First-principles data

## MnBi2GeS6 in R3, neutral S vacancy (2-fold site), 30-atom cell
rMS-RPBEl results
remark: not the ground state; doubtful: the cells may differ in a second way, such as a distortion that only some of them made, so their differences needn't come from the stated change
net spin moment of the cell: 13 μB
largest spin moment on one atom: 4.260 μB

## cubic Rb2CdNiF6 in Fm-3m, #225, neutral interstitial Cu atom (Cu_i), calculated in a cell of 30 atoms
BEEF-vdW results
remark: not the ground state
net spin moment of the cell: 4.999 μB
largest spin moment on one atom: 1.627 μB

## FeIr7 in Fm-3m, neutral Ir vacancy (site 1 of 3), 32-atom cell
PBEsol results
remark: doubtful
net spin moment of the cell: 0.438 μB

## Hf2Sn2PtSe10, As incorporated on the Se sublattice (AsSe) (site 3 of 10) in a sheet, As doping level: 5%
r2SCAN+D3(BJ) results
remark: doubtful
net spin moment of the cell: 1 μB

## monoclinic Lu2Ge2O7 in C2/m, #12, Cl incorporated on the O sublattice (ClO) (site 3 of 3), substitution level 1/21
PBEsol results
net spin moment of the cell: 1 μB
largest spin moment on one atom: 0.141 μB

## KBi2SbO6 in R3, neutral K vacancy, 40-atom cell
PBEsol results
remark: doubtful: the moment doesn't fit the electron count, so bands are partly filled on this k-mesh
net spin moment of the cell: 0.751 μB
largest spin moment on one atom: 0.092 μB

## tetragonal ZrGe5N8 in I-4, #82, neutral Ge-site vacancy (VGe) (site 2 of 2), calculated in a cell of 28 atoms
r2SCAN+D3(BJ) results
remark: doubtful: the cell, or its vacuum, may be too small for this result
net spin moment of the cell: 2 μB
largest spin moment on one atom: 0.624 μB

## wolframite-type InVO4 in P2/c, Zr substituting for In, 1 in 4
r2SCAN+rVV10 results
net spin moment of the cell: 1 μB
largest spin moment on one atom: 0.675 μB